Computed values

Calculations on IrCoMn4Si2 [No. 115] with DFT (r2SCAN) yield a mean Bader basin volume (Mn) of 10.3 Å³, a mean Bader basin volume (Co) of 11.6 Å³, a mean Bader basin volume (Ir) of 18.9 Å³ and a mean Bader basin volume (Si) of 12.2 Å³.